{"compound": "LiFePb2O6", "space_group": "R3", "system": "point defect V_Pb^0 (site 2 of 2), supercell of 40 atoms", "method": "optB88-vdW", "D(E) averaged from about 0.4 eV below to about 0.4 eV above E_F [states/eV per atom]": 0.227, "spin polarization near E_F [%]": -86.30, "total spin magnetic moment of the cell [Bohr magnetons]": 8.03, "highest spin moment of any atom [Bohr magnetons]": 1.734}
{"compound": "HfPd4Al3", "space_group": "R-3m", "system": "point defect Ta_Hf, 1 of 4 replaced", "method": "r2SCAN", "D(E) averaged from about 0.4 eV below to about 0.4 eV above E_F [states/eV per atom]": 0.436}
{"compound": "Nb6Zn7", "space_group": "R-3m", "system": "point defect Ga_Zn (6-fold site), 1 of 28 replaced", "method": "r2SCAN", "D(E) averaged from about 0.4 eV below to about 0.4 eV above E_F [states/eV per atom]": 0.574}
{"compound": "L12 Ni3Fe", "space_group": "Pm-3m", "system": "point defect Sb_Ni, 1 of 24 replaced", "method": "r2SCAN", "D(E) averaged from about 0.4 eV below to about 0.4 eV above E_F [states/eV per atom]": 0.710, "spin polarization near E_F [%]": -59.28, "total spin magnetic moment of the cell [Bohr magnetons]": 40.94, "highest spin moment of any atom [Bohr magnetons]": 3.237}
{"compound": "PdCoO2 delafossite", "system": "point defect Sc_Co, 1 of 7 replaced", "method": "WC", "D(E) averaged from about 0.4 eV below to about 0.4 eV above E_F [states/eV per atom]": 0.361}
{"compound": "Ca6Ag16N", "space_group": "Im-3m", "method": "r2SCAN+D4", "D(E) averaged from about 0.4 eV below to about 0.4 eV above E_F [states/eV per atom]": 0.353}
{"compound": "Y5Ge3O", "space_group": "P63/mcm", "system": "point defect Cl_O, 1 of 4 replaced", "method": "HSE06", "D(E) averaged from about 0.4 eV below to about 0.4 eV above E_F [states/eV per atom]": 0.393}
{"compound": "copper(I) telluride (Cu2Te)", "space_group": "C2/m", "system": "point defect V_Te^0, supercell of 24 atoms", "method": "r2SCAN+D3(BJ)", "D(E) averaged from about 0.4 eV below to about 0.4 eV above E_F [states/eV per atom]": 0.275}